First-principles data

| crystal | space group | theory | remark | mixing energy relative to TiGeO₄ and TiSiO₄ in the Cmmm structure [meV per atom] |
|---|---|---|---|---|
| orthorhombic Ti₂SiGeO₈ | Immm | HSE06 | doubtful: it includes the strain energy of another functional's geometry | 2.878 |